compound; symmetry; system; functional; remark; E_form [eV]
tetragonal ordered ZnSe0.5Te0.25S0.25; I-42m; neutral V_Se defect, 32-atom cell, chemical potentials of the pure elements; r²SCAN; -; 3.78
hexagonal ordered Hf0.5Zr0.5N; P-6m2; neutral O_i defect, 36-atom cell, chemical potentials of the pure elements; MACE-MPA-0 (machine-learned potential); -; -0.89
tetragonal titanium diantimonide (TiSb2); I4/mcm; neutral Ti_i defect, supercell size: 24 atoms, chemical potential limit: Ti-rich; SCAN; doubtful: it includes the strain energy of another functional's geometry; 2.60
orthorhombic ordered Zr1.5Ti0.5N; Amm2; neutral V_Zr defect (site 1 of 2), 24-atom cell, chemical potentials of the pure elements; r²SCAN; doubtful: it includes the strain energy of another functional's geometry; 3.54
WSeTe; -; neutral Se_Te defect in a sheet, in-plane strain εxx = εyy = +1.2%, 36 atoms per cell, elemental reference states; PBEsol; -; -0.80
tetragonal ordered In0.25Ga0.25Al0.5N; P-42m; neutral V_Ga defect, 32-atom cell, chemical potentials of the pure elements; SevenNet-0+D3(BJ) (machine-learned potential); -; 7.46
Al4PAs2Sb; P3m1; neutral Al vacancy (next to 4 As), 32-atom cell, from the pure elements; TPSS; doubtful: it includes the strain energy of another functional's geometry; 3.17
orthorhombic Li7Sn2; Cmmm; neutral V_Sn defect (next to 14 Li), supercell size: 36 atoms, chemical potential limit: Li-rich; PET-OMat-S (machine-learned potential); -; 0.72
trigonal ordered Cd0.25Zn0.75O; P3m1; neutral Zn_Cd defect, 32-atom cell, chemical potentials of the pure elements; r²SCAN; -; -1.12
HfZrTi2S8; P3m1; neutral H interstitial, 36-atom cell, from the pure elements; MACE-MPA-0+D3(BJ) (machine-learned potential); -; -0.22
Ag5CuSn2; Pmm2; neutral O interstitial, 32-atom cell, from the pure elements; r²SCAN; doubtful: it includes the strain energy of another functional's geometry; -0.38
trigonal Cd2HgS3; P3m1; neutral Hg_Cd defect (site 2 of 2), biaxial ε∥ = -1% in (0001) ({111} in cubic indices), 24 atoms/cell, μi from the pure elements; PBE; -; 1.04
hexagonal Nb4VSe8; P6_3/mmc; neutral Vac_Se defect (3-fold site), 26-atom cell, chemical potentials of the pure elements; PBEsol; -; 3.38
spinel cadmium aluminate; Fd-3m; neutral Al_Cd defect, 28-atom cell, chemical potentials of the pure elements; r²SCAN; doubtful: it includes the strain energy of another functional's geometry; -1.77
tetragonal BaPbNb2O6; P4/mmm; neutral V_Ba defect, 40-atom cell, chemical potentials of the pure elements; PBEsol; doubtful; 2.41
trigonal YSc2N3; P-3m1; neutral H_i defect, 36-atom cell, chemical potentials of the pure elements; PET-OMAD-S (machine-learned potential); -; 0.50